1. Si–Si bond oxidation in SiF$_3$-SiH$_2$OH (Si cluster model) by aqueous HO$_2$⁻, 3 extra explicit H2O, [etchant] = 1 M, multistep oxidation pathway: ωB97M-V/SMD//B3LYP-D4 (remark: this method missed its lab check) electronic part (gas phase) of the Gibbs activation barrier at 25 °C 117.8 kJ/mol, continuum solvation contribution to the Gibbs energy of activation at 25 °C -35.4 kJ/mol, zero-point correction to the Gibbs free energy barrier at 25 °C -16.3 kJ/mol, thermal enthalpy term ΔH‡_therm of the Gibbs energy of activation at 25 °C -2.6 kJ/mol, ΔG‡ − ΔH‡ at 25 °C (entropic term, −TΔS‡) 2.7 kJ/mol
2. the aqueous cleavage of the Si-H bond of Si(OH)-H on an edge of a ten-atom cage cut from silicon and capped with H, as on a (100) face (a cluster model of silicon) by HF with H3O⁺, 3 further explicit waters, etchant at 1 mol/L, its parts already together, associative path: ωB97M-V/SMD//B3LYP-D4 (remark: this method missed its lab check) electronic part (gas phase) of the Gibbs activation barrier at 25 °C 22.8 kJ/mol, continuum solvation contribution to the Gibbs energy of activation at 25 °C -4.7 kJ/mol, zero-point correction to the Gibbs free energy barrier at 25 °C -0.2 kJ/mol, thermal enthalpy term ΔH‡_therm of the Gibbs energy of activation at 25 °C 2.3 kJ/mol, ΔG‡ − ΔH‡ at 25 °C (entropic term, −TΔS‡) 52.7 kJ/mol
3. the aqueous cleavage of the Hf-O bond of HfF3-OHf(OH)3 (a cluster model of HfO2) by H3PO4, 3 further explicit waters, etchant at 1 mol/L, a path on which the metal first binds the new group: ωB97M-V/SMD//B3LYP-D4 (remark: this method missed its lab check; the metal has fewer neighbors than in many solids, so may react far more easily than its film; the metal may hold too few waters; ωB97M-V's barriers on metals are below measured ones; forms with a further bridge, which can be much lower, were left out) electronic part (gas phase) of the Gibbs activation barrier at 25 °C 65.7 kJ/mol, continuum solvation contribution to the Gibbs energy of activation at 25 °C -5.9 kJ/mol, zero-point correction to the Gibbs free energy barrier at 25 °C -6.5 kJ/mol, thermal enthalpy term ΔH‡_therm of the Gibbs energy of activation at 25 °C -0.7 kJ/mol, ΔG‡ − ΔH‡ at 25 °C (entropic term, −TΔS‡) 0.5 kJ/mol
4. aqueous Zr–N bond scission via acid hydrolysis with H$_3$O⁺ in a ZrF$_3$-NH$_2$ cluster representing the oxidized surface of zirconium nitride, microsolvated by 3 additional H2O, c(etchant) = 1 mol/L, bond hydrolysis: ωB97M-V/SMD//B3LYP-D4 (remark: this method missed its lab check; the metal has fewer neighbors than in many solids, so may react far more easily than its film; the metal may hold too few waters; ωB97M-V's barriers on metals are below measured ones) electronic part (gas phase) of the Gibbs activation barrier at 25 °C 41.7 kJ/mol, continuum solvation contribution to the Gibbs energy of activation at 25 °C 7.8 kJ/mol, zero-point correction to the Gibbs free energy barrier at 25 °C -5.4 kJ/mol, thermal enthalpy term ΔH‡_therm of the Gibbs energy of activation at 25 °C 1.2 kJ/mol, ΔG‡ − ΔH‡ at 25 °C (entropic term, −TΔS‡) -2.9 kJ/mol